Computed values

Compound & Space group & Method & Density of states within about 0.2 eV of the Fermi level [states/eV per atom] \\
\hline
YInI & P$\bar{3}$m1 & HSE06+D3(BJ) & 0.075 \\